MoCo5 (space group Cmmm)
functional: PBEsol+DMFT
largest lasting moment of a d shell in the paramagnet: 0.550 μB
largest instantaneous moment of a d shell: 1.778 μB
mass enhancement of the quasiparticles: 1.812

TiSnN2H2 (space group P4mm)
functional: DFT (PBEsol)
volume: 10.5 Å³ per atom

YAuO2 (space group P63/mmc), +0.5% biaxial strain in the (0001) plane
functional: DFT (PBEsol)
lowest optical phonon at the zone centre (negative if imaginary): 22.95 cm⁻¹
mean electronic relative permittivity: 5.657
long-wavelength refractive index (mean over directions): 2.378
birefringence (extraordinary less ordinary index): -0.131

GdCuOSe (space group P4/nmm)
functional: SevenNet-0 (machine-learned potential)
formation energy: -1.98 eV per atom

TaW2 (space group Fd-3m)
functional: r2SCAN+rVV10
volume: 17.2 Å³ per atom

Fe4ZnGaN2 (space group P-6m2)
functional: r2SCAN+rVV10
magnetic moment: 0.93 μB per atom

Na2OsCl6 (space group R-3)
functional: optPBE-vdW
largest spin moment on one atom: 1.454 μB

Sc6TeO12 (space group R-3), at 4 GPa
functional: GW (G0W0 from PBE)
computed band gap: 5.95 eV